First-principles data

Formula & Symmetry & Case & Functional & Computed energy gap [eV] \\
\hline
SrWO4 & Cmc21 & (110) surface, 3.7 Å film & GGA-PBEsol & 4.75 \\
AuIn$_2$Ni & - & (11-20) slab, t ≈ 8 Å, outermost In atoms replaced with Al & HSE & 0.00 \\
Co$_4$RuZr$_5$ & P4/mmm, no. 123 & (110)-oriented surface, 4.5 Å thick film & PBEsol+DMFT & 0.00 \\
WCo2Ni & I-4m2 & (100) surface, 3.5 Å film & HSE12s & 0.00 \\
AsBiHg & - & (11-20) slab, t ≈ 8 Å, outermost Hg atoms replaced with In & v2-sregTM & 0.00 \\
Pt$_4$Rh$_4$Ru & I4/mmm, no. 139 & - & GGA-PBEsol & 0.00 \\
LiN3 & R-3m & (11-20) surface, 6.5 Å film & HSE & 5.50 \\
BiCa$_2$Pb$_2$SSb & I4mm, no. 107 & - & rSCAN & 0.86 \\